[HSE06] C5H8AgBrN2 in C2/m: calculated band gap = 3.6 eV
[HSE06] NpBiRb2O6 in Fm-3m, #225: calculated least direct gap = 2.27 eV, calculated band gap with spin-orbit coupling = 1.74 eV, calculated least direct gap with spin-orbit coupling = 2.07 eV
[r²SCAN+U] CrV3P6O24 in R3, #146: site moments (Cr) = 2.39 μB
[r²SCAN] ZnHf in Cmcm, #63: field gradient Vzz (Hf) = -19.7 ×10²¹ V/m², field gradient's asymmetry (Hf) = 0.05, quadrupole coupling size (Hf) = 1602 MHz, highest NQR line (Hf) = 343 MHz, field gradient Vzz (Zn) = 6.73 ×10²¹ V/m², field gradient's asymmetry (Zn) = 0.03
[r²SCAN+rVV10 shifted to the HSE06 gap] Ca5Po4Se in Immm, #71: refractive index at long wavelengths = 2.54, electronic permittivity = 6.45, refractive index at 589 nm = 2.77, birefringence at long wavelengths = 0.007, birefringence at 589 nm = 0.010, onset of direct absorption at 1 per μm = 3.05 eV
[r²SCAN] Na5CoO2Se in P4/mmm: formation energy = -1.3 eV per atom
[r²SCAN+rVV10] C7H3CdNO4 in P21/c, #14: energy above hull = 211 meV/atom, cohesive energy = 5.43 eV/atom, density = 2.78 g/cm³
[r²SCAN] Ga16Rh7Hf6 in Fm-3m, #225: states at Fermi level with spin-orbit coupling = 0.46 per eV per atom